With optB86b-vdW, we obtain for PbBi5O7(NO3)4F (P1, triclinic) (NM calculation) a ρ_calc of 6.95 g/cm³.
Calculations on NdPt4In (F-43m, cubic) with r2SCAN yield a ρ_calc of 15.39 g/cm³, an E_hull (compound itself excluded from the hull) of -10 meV atom⁻¹ and a density of states at the Fermi level of 0.54 per eV per atom.
Calculations on rutile HfO2 (P42/mnm) with r2SCAN yield a ρ_calc of 9.27 g/cm³, an E_hull (compound itself excluded from the hull) of 41 meV atom⁻¹ and an atomization energy per atom of 7.78 eV atom⁻¹. When HfO2 (monoclinic, P21/c) is measured, the cohesive energy is 7.6959 eV per atom (0 K). When HfO2 (phase not stated) is measured, the density is 10.2 g/cm³.
With r2SCAN+rVV10, we obtain for CdBe3Se4 (I-42m, tetragonal) a ρ_calc of 4.83 g/cm³, an E_hull (compound itself excluded from the hull) of 51 meV atom⁻¹ and an atomization energy per atom of 3.81 eV atom⁻¹.
With r2SCAN+rVV10, we obtain for Mg25SnSe27 (I4mm, tetragonal) a ρ_calc of 4.31 g/cm³ and an atomization energy per atom of 3.69 eV atom⁻¹.
With r2SCAN, we obtain for Ti5C4Bi (R-3m, rhombohedral) a ρ_calc of 6.60 g/cm³, an atomization energy per atom of 6.43 eV atom⁻¹ and a density of states at the Fermi level of 0.375 per eV per atom.
With r2SCAN, we obtain for Hg5CdZn2S8 (P-42m, tetragonal) a ρ_calc of 6.46 g/cm³, an E_hull (compound itself excluded from the hull) of 27 meV atom⁻¹ and an atomization energy per atom of 2.34 eV atom⁻¹.
With r2SCAN+rVV10, we obtain for Cs2Sn2S3 (C2/c, monoclinic) a ρ_calc of 3.83 g/cm³ and an atomization energy per atom of 3.48 eV atom⁻¹.
With r2SCAN, we obtain for chalcopyrite MgSnP2 a ρ_calc of 3.40 g/cm³, an E_hull (compound itself excluded from the hull) of -10 meV atom⁻¹ and an atomization energy per atom of 3.35 eV atom⁻¹.
Calculations on Ti4Hg2AlN2 (R3m, rhombohedral) with r2SCAN yield a ρ_calc of 8.28 g/cm³, an E_hull (compound itself excluded from the hull) of 25 meV atom⁻¹, an atomization energy per atom of 4.70 eV atom⁻¹ and a density of states at the Fermi level of 0.34 per eV per atom.
With r2SCAN+rVV10, we obtain for Ag8Cd3MnSn4Te12SeS3 (Pm) a ρ_calc of 5.80 g/cm³, an E_hull (compound itself excluded from the hull) of 68 meV atom⁻¹ and an atomization energy per atom of 3.03 eV atom⁻¹.
Calculations on CsTlZnB2O5 (P-1, triclinic) with r2SCAN yield a ρ_calc of 5.10 g/cm³, an E_hull (compound itself excluded from the hull) of 37 meV atom⁻¹ and an atomization energy per atom of 5.15 eV atom⁻¹.